Calculations on cleavage fracture on a (111) plane decorated with Sn_Ge substitutional defects in Ge (germanium) in No. 227 (1.79 Sn per nm² or 1 per 4 primitive cells of the plane, neutral cell, cut between atomic planes 2.46 Å apart) with r2SCAN+rVV10 on r2SCAN geometries (remark: not checked against measurements; less certain, as the guest may lift the face's reconstruction) yield a change in relaxed work of separation per Sn atom (bulk-to-surface segregation energy, negative if embrittling) of -0.42 eV, a relative change in relaxed work of separation with respect to the pure crystal of -4.6 % and a relaxed W_sep (total for the two surfaces) of 2.47 J/m^2.

Calculations on cleavage fracture on a (111) plane decorated with Sn_Cu substitutional defects in Cu (copper) in No. 225 (2.01 Sn per nm² or 1 per 9 primitive cells of the plane, neutral cell, cut between atomic planes 2.06 Å apart) with RPBE on rescaled r2SCAN geometries (remark: the same calculation in r2SCAN missed its lab check) yield a change in relaxed work of separation per Sn atom (bulk-to-surface segregation energy, negative if embrittling) of -1.19 eV and a relative change in relaxed work of separation with respect to the pure crystal of -16.4 %.